Calculated properties

PBEsol predicts that a sheet of GeBiSbS4 (remark: doubtful) has an electron affinity χ of 5.08 eV. HSE06@PBE gives a sheet of PbO (+1% biaxial strain in its plane) an electron affinity χ of 1.85 eV. r2SCAN gives a sheet of BN (+1.2% uniaxial strain along a shortest lattice vector) an electron affinity χ of 0.81 eV. PBE gives a sheet of ZrTiS2Se2 an electron affinity χ of 5.45 eV. WC predicts that a sheet of MoSSe (remark: doubtful) has an electron affinity χ of 4.39 eV. r2SCAN gives a sheet of Pb2SSe (remark: doubtful) an electron affinity χ of 2.69 eV. RPBE gives a sheet of PbCl2 (+0.5% uniaxial strain along a shortest lattice vector) an electron affinity χ of 4.18 eV. HSE06@PBE gives a sheet of SnGeBi4Te8 (+0.75% uniaxial strain in its plane, at right angles to a shortest lattice vector) an electron affinity χ of 4.22 eV.